Computed values

Zr(NMe2)4 adsorbed on GaN(0001), with OH on three in four of the top Ga atoms and H2O on the rest, coverage 0.95 per nm², reacted: ZrC8H26N4 (with H2 from the surface, on O); r²SCAN+rVV10 (remark: not checked against measurements; the slab has an unscreened polarization field; the surface is metastable, as it has a lower form; other products may be lower); adsorption energy of the reacted state relative to the gas-phase molecule (negative if exothermic) -3.38 eV
GaMe3 adsorbed on Ge(100)-(2×1), with one SH and one H on each dimer, and every SH on the same side of the row, coverage 0.78 per nm², reacted: split into GaC2H7S (with SH from the surface, unbound) and CH3 (on Ge), 1 Ga-C bond opened; HSE06-D3//r²SCAN+rVV10 (remark: not checked against measurements; other products may be lower); adsorption energy of the reacted state relative to the gas-phase molecule (negative if exothermic) -1.05 eV
XeF2/bixbyite-Y2O3(111) (clean surface), coverage 0.52 per nm², reacted: split into Xe (on Y) and 2 × F (on Y), 2 Xe-F bonds opened; r²SCAN+rVV10 (remark: not checked against measurements; other products may be lower); adsorption energy of the reacted state relative to the gas-phase molecule (negative if exothermic) -4.45 eV
CO2 adsorbed on Si(100)-(2×1) with one NH2 and one H per dimer, all NH2 on the same side of the row, coverage 0.85 per nm², reacted: 1 of its O on 1 Si, its C on 1 Si, inserted into a surface bond, and in the surface 1 Si-Si bond opened; RPBE-D3//r²SCAN+rVV10 (remark: not checked against measurements; other products may be lower); adsorption energy of the reacted state relative to the gas-phase molecule (negative if exothermic) -0.36 eV
CF2 adsorbed on hydroxylated monoclinic ZrO2(001), with 7.5 bridging OH per nm², coverage 0.93 per nm², reacted: split into CF (on O and Zr) and F (on Zr), 1 C-F bond opened; r²SCAN+rVV10 (remark: not checked against measurements; other products may be lower); adsorption energy of the reacted state relative to the gas-phase molecule (negative if exothermic) -2.93 eV
CF2 adsorbed on fluorinated anatase TiO2(001), with 4.7 terminal F per nm², coverage 0.78 per nm², reacted: split into CF (on O and Ti) and F (on Ti), 1 C-F bond opened; RPBE-D3//r²SCAN+rVV10 (remark: not checked against measurements; the real surface's reconstruction is left out; other products may be lower); adsorption energy of the reacted state relative to the gas-phase molecule (negative if exothermic) -1.59 eV
ZrCl4 on fluorinated wurtzite ZnO(0001) (5.6 bridging F/nm²), coverage 0.92 per nm², reacted: split into ZrFCl3 (with F from the surface, on F and Zn) and Cl (on Zn), 1 Zr-Cl bond opened; r²SCAN+rVV10 (remark: not checked against measurements; the slab has an unscreened polarization field; other products may be lower); adsorption energy of the reacted state relative to the gas-phase molecule (negative if exothermic) -3.09 eV
adsorbed OH on β-Si3N4(10-10) with surface densities of 4.5 nm⁻² NH2 and 4.5 nm⁻² NH, coverage 0.76 per nm², reacted: OH2 (with H from the surface, unbound); RPBE-D3//r²SCAN+rVV10 (remark: not checked against measurements; other products may be lower); adsorption energy of the reacted state relative to the gas-phase molecule (negative if exothermic) -1.55 eV
SiH2Cl2 adsorbed on hydroxylated α-Al2O3(0001), with 5.1 terminal OH and 5.1 bridging OH per nm², coverage 0.73 per nm², reacted: split into SiOH3Cl (with OH from the surface, unbound) and Cl (on Al), 1 Si-Cl bond opened; ωB97M-V//r²SCAN+rVV10 (remark: not checked against measurements; other products may be lower); adsorption energy of the reacted state relative to the gas-phase molecule (negative if exothermic) -1.23 eV
SiHCl3/bixbyite-In2O3(111) (clean surface), coverage 0.56 per nm², reacted: split into SiHCl2 (on O) and Cl (on In), 1 Si-Cl bond opened; HSE06-D3//r²SCAN+rVV10 (remark: not checked against measurements; other products may be lower); adsorption energy of the reacted state relative to the gas-phase molecule (negative if exothermic) -3.33 eV